First-principles data

1. rearranged form of fluorinated α-Al2O3(1-102), with terminal F and bridging F, after replacing 1.6 O per nm² by 2 F each, removal of one surface atom as AlF3(g), 1.22 nm² slab cell: HSE06//r²SCAN+rVV10 (remark: not checked against measurements; a rebuilt layer, which a real surface needn't reach; an upper bound) ΔE_removal at the most favorable site found, with any ligands drawn from the surface 2.69 eV
2. ordered Ga₀.₅Al₀.₅Sb (space group P4̄m2), Sn_Sb center, atomically ordered alloy: DD-RSH-CAM d_min(Sn–Al), q = 0 2.62 angstrom, tin displacement from the lattice site in the 0 charge state 0.06 angstrom
3. layered hexagonal (held flat) ZnO with Cd on 8.33% of the cation sites, clamped to the wurtzite phase's (0001) plane at -3% biaxial strain, one quasi-random Zn44Cd4O48 cell: r²SCAN+rVV10 Bader charge of Zn (average) 1.26 e, Bader charge of Cd (average) 1.25 e, Bader charge of O (average) -1.26 e
4. amorphous Ga-Zn-O with Ga:Zn = 1:1, O atom (bonded to 2 Ga and 1 Zn at 1.82 to 2.00 Å), melt-quench model no. 7, without defects: DFT (r2SCAN) (remark: such values missed their lab check; a learned potential made the glass; the sign means little, as η is near 1) ¹⁷O C_Q -4.37 MHz, asymmetry ηQ of the quadrupole coupling tensor 0.97
5. phosphorus in place of an titanium atom in amorphous Ti₄₇N₃₃O₂₀, arithmetic mean over sites: DFT (r2SCAN) (remark: not checked against measurements; a learned potential made the glass) substitutional formation energy referenced to bulk P and bulk Ti 3.58 eV
6. single cobalt adatom on a bare InAs(110) surface: HSE06+D3(BJ)//r²SCAN+rVV10 (remark: the same calculation in r2SCAN+rVV10 missed its lab check on metal adatoms; the adatom is metastable, as it's lower once it enters or rearranges the surface; it lies within the top layers, so is no ordinary adatom) Ead, free-atom reference (negative for exothermic adsorption) -1.987 eV
7. beta-Ga2O3 (space group C2/m), C on O's site next to Cl on O's site, charge 0, spin 1/2, on the O site with 3 Ga at a mean 1.91 Å and the O site with 4 Ga at a mean 2.01 Å, about Cs symmetry, nucleus: Ga with 4 O at 1.95 to 2.14 Å, 1 C at 1.97 Å and 1 Cl at 2.48 Å, 1.97 Å from the atom with the most spin, mean of 2 alike: hybrid DFT (HSE06) (remark: this charge is never the stable one; the isotropic part lacks core polarization) ⁶⁹Ga A-tensor eigenvalue of least magnitude -81.6 MHz, ⁶⁹Ga principal hyperfine coupling constant (second largest in magnitude) -95.3 MHz, principal value of A(⁶⁹Ga) with the greatest magnitude -96.6 MHz
8. the gas-phase dissociative electron attachment e⁻ + Ru(NH2)(hfac)(CO)2 → Ru(hfac)(CO)2 + NH2⁻, hfac: hexafluoroacetylacetonato: r²SCAN-D4//ωB97X-D3(BJ) (remark: not checked against measurements) thermodynamic energy threshold E_thr at 0 K 1.69 eV
9. dissociation step *CH₃C(O)₂CHC(C)O → *CH₃C(O)₂CHCO + *C on the (100) facet of Ir: rev-vdW-DF2 (remark: not checked against measurements) reaction energy at infinite separation of the adsorbed species -0.73 eV
10. Si(110):H (1 H per topmost Si), ordered monolayer of the alkene C10H20 (Si-H* + R-CH=CH2 → Si-CH2CH2R*, R = octyl), packing density 3.19 molecules/nm², 2 per supercell: rev-vdW-DF2 N_gauche in the tails 0 per cell, mean number of adsorbate–substrate bonds 1 per molecule, average C–Si bond length (molecule–surface) 1.92 angstrom
11. zinc-blende GaAs (space group F4̄3m), V_As–Ga_As pair, M_tot = 1 μ_B at q = -2, M_tot = 0 μ_B at q = -3, metastable state at q = -2: HISS (remark: one charge is never the lowest (negative U); the same atoms are lower as another defect; such barriers missed their lab check, and real ones can be far lower) height of the crossing point above the initial-state minimum in the configuration coordinate diagram, electron capture at q = -2 0.08 eV, nonradiative electron capture barrier in the Marcus approximation, charge state -2 before capture 0.13 eV, Marcus activation energy for hole capture by the defect in charge state -3 0.74 eV
12. amorphous Ga-Zn-O with Ga:Zn = 5:1, O atom (bonded to 3 Ga; 3.12 Å from the defect) at an O vacancy (charge +2; the missing O was bonded to 3 Ga; nearest metals Ga at 2.2 Å, Ga at 2.3 Å, Ga at 2.4 Å, Ga at 2.9 Å and Ga at 3.3 Å): HSE06 on r²SCAN geometries (remark: such values missed their lab check; a learned potential made the glass) ¹⁷O C_Q 5.57 MHz